| crystal | symmetry | system | theory | remark | result |
|---|---|---|---|---|---|
| Pt<sub>2</sub>CuAl | Pmmm | Ag<sub>Cu</sub>, 1/8 substitution | r²SCAN+rVV10 | - | electronic DOS in a window of about ±0.4 eV centered on the Fermi energy 0.235 states/eV per atom |
| Ba<sub>2</sub>LaNbO<sub>6</sub> | C2/m | Ir<sub>Nb</sub>, 1/4 substitution | DFT (PBEsol) | doubtful | calculated widest gap in the density of states around E<sub>F</sub> 1.633 eV |
| Hf<sub>3</sub>Ir<sub>5</sub>B<sub>2</sub> | P4/mbm | - | AM05 | - | electronic DOS in a window of about ±0.4 eV centered on the Fermi energy 0.317 states/eV per atom |
| GaSiTe4 | I-4 | S substituting for Te, 1 in 20 | SevenNet-l3i5 (machine-learned potential) | - | ΔE<sub>sub</sub> -0.61 eV |
| Y<sub>2</sub>ScGe<sub>2</sub> | P4/mbm | (1 0 0) slab, film thickness 7.3 Å | HISS | - | calculated band-gap energy 0.00 eV |
| KNaCu<sub>2</sub>Te<sub>2</sub> | P-3m1 | Bi<sub>Te</sub>, 1/8 substitution | DFT (r2SCAN) | - | ΔE<sub>sub</sub> 1.81 eV |
| K<sub>2</sub>Na<sub>2</sub>ThO<sub>4</sub> | C2/m | (0 0 1) slab, film thickness 21.3 Å | r²SCAN+D3(BJ)-ATM | - | E<sub>vac</sub> − E<sub>VBM</sub> 2.81 eV |
| Pb<sub>3</sub>CdSn<sub>3</sub>Te<sub>7</sub> | P1 | V<sub>Pb</sub> (q = 0) (site 2 of 3), 28-atom supercell, referenced to the pure elements | r²SCAN+SOC | doubtful: it includes the strain energy of another functional's geometry | defect formation enthalpy ΔH<sub>f</sub> 1.08 eV |
| Fe<sub>3</sub>PtNi<sub>2</sub> | - | (110) thin film, thickness: approx. 7 Å, indexing: ordered cell, substitution: W for outermost Fe | hybrid DFT (HSE06) | - | electronic DOS in a window of about ±0.2 eV centered on the Fermi energy 0.348 states/eV per atom; spin polarization near E<sub>F</sub> 1.66 %; largest atomic spin magnetic moment 3.163 Bohr magnetons |
| CrRu<sub>2</sub>Zn | P4/mmm | (1 1 0) slab, film thickness 4.1 Å | DFT (PBEsol) | - | electronic DOS in a window of about ±0.2 eV centered on the Fermi energy 0.962 states/eV per atom |
| BaZn<sub>2</sub>Bi<sub>2</sub> | I4/mmm | (1 0 0) slab, film thickness 5.0 Å | hybrid DFT (HSE06) | doubtful: it includes the strain energy of another functional's geometry | specific surface energy 0.46 J m-2 |
| CsRbNbVN<sub>4</sub> | F-43m | - | HSEsol | doubtful | hole conductivity effective mass (directional harmonic mean) 0.378 m_0 |